Crystal	Symmetry	experiment	Functional	Remark	Result
Ca$_2$AlRuO$_6$	C2/m, monoclinic	-	r²SCAN and HSE06	-	ion-clamped dielectric constant 5.16; ionic dielectric constant ε$_{ion}$ 17.1; real part of the refractive index 2.27; Δn 0.016; electronic zero-frequency reflectivity R(0) 0.151; electronic contribution to the polarizability 14.9 Å³ per formula unit
silver hydrogen phosphate (Ag$_2$HPO$_4$)	P3$_1$12, trigonal	Ag2HPO4 (phase not stated): refractive index = 1.8036 (at 589 nm, in the basal plane, 298 K)	r2SCAN	has imaginary modes	ion-clamped dielectric constant 3.50; real part of the refractive index 1.87; Δn 0.008; electronic zero-frequency reflectivity R(0) 0.092; electronic contribution to the polarizability 10.8 Å³ per formula unit; highest infrared-active longitudinal optical mode frequency 1377 cm^-1